Computed values

r2SCAN meta-GGA gives BaPt2In2 [I4/mmm] a colour CIELAB (L*) of 81, a colour CIELAB (a*) of 3, a colour CIELAB (b*) of 19 and a colour CIELAB (C*) of 19.
r2SCAN meta-GGA gives triclinic P3 Rh1 Si3 [P1] a volume of 16.6 Å³/atom.
r2SCAN meta-GGA gives LaRh4Ga6 [P-6m2] a field gradient Vzz (La) of -10.5 ×10²¹ V/m², a field gradient's asymmetry (La) of 0.00, a quadrupole coupling size (La) of 52.5 MHz and a highest NQR line (La) of 11.3 MHz.
r2SCAN with spin–orbit coupling gives tetragonal O4 Pb1 Se1 [I41/a] a valence spin splitting of 0.00 meV, a valence spin splitting coefficient α of 0.00 eV Å, a conduction spin splitting of 0.00 meV and a conduction spin splitting coefficient α of 0.00 eV Å.
r2SCAN+rVV10 predicts that rhombohedral Ga2 Mg1 Se4 [R-3m] has an elastic constant (C11) of 94.2 GPa, an elastic constant (C12) of 36.4 GPa, an elastic constant (C13) of 12.9 GPa, an elastic constant (C33) of 49.1 GPa, an elastic constant (C44) of 12.7 GPa and an elastic constant (C14) of -1.2 GPa.
r2SCAN meta-GGA gives Zr2Cu3Zn [P63/mmc] a site moments (Zr) of 0.58 μB and a site moments (Cu) of 0.06 μB.
r2SCAN meta-GGA predicts that Sr2Au4Ga3Sn [P-4m2] has a mean Bader basin volume (Sr) of 19.2 Å³, a mean Bader basin volume (Au) of 27.3 Å³, a mean Bader basin volume (Ga) of 17.3 Å³ and a mean Bader basin volume (Sn) of 23.3 Å³.
r2SCAN meta-GGA predicts that orthorhombic Hf1 Sc3 Y1 [Pmma] has a field gradient Vzz (Y) of -6.34 ×10²¹ V/m², a field gradient's asymmetry (Y) of 0.25, a field gradient Vzz (Hf) of -22.1 ×10²¹ V/m², a field gradient's asymmetry (Hf) of 0.31, a quadrupole coupling size (Hf) of 1801 MHz and a highest NQR line (Hf) of 382 MHz.
r2SCAN meta-GGA predicts that rhombohedral Ni3 S2 Tl2 [R-3m] has a net moment of 0.06 μB/atom.
r2SCAN meta-GGA predicts that YMgAg4Al2 [R-3m] has a resistivity times mean free path along worst axis of 11.4 ×10⁻¹⁶ Ω m².
r2SCAN meta-GGA predicts that tetragonal Ag1 Mg1 Se2 [P4/mmm] has a permittivity at 633 nm (ε1) of -1.3 and a permittivity at 633 nm (ε2) of 5.1.
r2SCAN meta-GGA predicts that orthorhombic Cu3 Ga1 Y2 [Imm2] has an interband ε2 (0.5 eV) of 104, an interband ε2 (0.75 eV) of 60, an interband ε2 (1 eV) of 33, an interband ε2 (1.25 eV) of 22, an interband ε2 (1.5 eV) of 17 and an interband ε2 (2 eV) of 9.6.
r2SCAN meta-GGA predicts that Ba2CaMnN4 [Pbca] has a site moments (Mn) of 0.79 μB.
r2SCAN meta-GGA gives tetragonal Ag1 Al5 Fe4 [P4/mmm] (remark: metallic, and in good metals electrons carry most of the heat) a bulk over shear modulus of 1.45, a longitudinal sound speed of 6.14 km/s, a transverse sound speed of 3.68 km/s, a mean sound speed of 4.07 km/s, a Debye temperature of 515 K and a minimum lattice thermal conductivity of 1.4 W/(m K).
r2SCAN meta-GGA predicts that tetragonal Co1 Mn1 Si2 Y1 [I-4m2] has a colour CIELAB (L*) of 73, a colour CIELAB (a*) of 1, a colour CIELAB (b*) of 0.00 and a colour CIELAB (C*) of 1.
r2SCAN meta-GGA gives orthorhombic Cr1 O8 Pa2 Tl1 [Cmmm] a distance to the next valence band of its spin of 0.01 eV.
r2SCAN+rVV10 gives orthorhombic Cs1 Pa1 S5 Sr2 [Immm] a mean electron mass of 4.80 m_e.
r2SCAN meta-GGA predicts that monoclinic Pt1 Rh6 Sn1 [C2/m] has a shear modulus of 104 GPa, a Young's modulus of 273 GPa, a Poisson ratio of 0.31, a density of 13.2 g/cm³, a hydrostatic bulk modulus of 240 GPa and a universal anisotropy index of 0.25.
r2SCAN meta-GGA predicts that hexagonal La1 P1 Pt1 [P-6m2] has a states at Fermi level with spin-orbit coupling of 0.39 per eV per atom and a cohesive energy with spin-orbit coupling of 5.66 eV/atom.
HSE06 hybrid DFT gives monoclinic Cd1 Cl8 Pb1 Sr2 [P2/m] a calculated least direct gap of 5.06 eV, a calculated band gap with spin-orbit coupling of 4.32 eV and a calculated least direct gap with spin-orbit coupling of 4.51 eV.
r2SCAN meta-GGA predicts that YBi2TaO7 [Imma] has a calculated least direct gap of 2.83 eV and a calculated band gap with spin-orbit coupling of 2.09 eV.
r2SCAN meta-GGA predicts that hexagonal As4 Ca1 Ru6 [P-6m2] has a nearest neighbours (Ru–As) of 2.43 Å and a nearest neighbours (Ca–As) of 3.00 Å.
r2SCAN meta-GGA predicts that rhombohedral F6 Ge1 Zn1 [R-3] has a mean Bader charge (Zn) of 1.58 e, a mean Bader charge (Ge) of 2.83 e and a mean Bader charge (F) of -0.74 e.
r2SCAN meta-GGA predicts that Nb6MnRh [Pm-3] has a states at the Fermi level per eV per atom of its element (Nb 4d) of 0.76, a states at the Fermi level per eV per atom of its element (Mn 3d) of 0.75 and a states at the Fermi level per eV per atom of its element (Rh 4d) of 0.36.